DFT results

AgCu<sub>2</sub>PS<sub>4</sub> [Pmn2<sub>1</sub>], Ag-site Nd by HSE06 (remark: further charges may be stable; 4f levels left out) -> E(+2/0) - E<sub>VBM</sub> 1.16 eV, E<sub>CBM</sub> - E(+2/0) 1.27 eV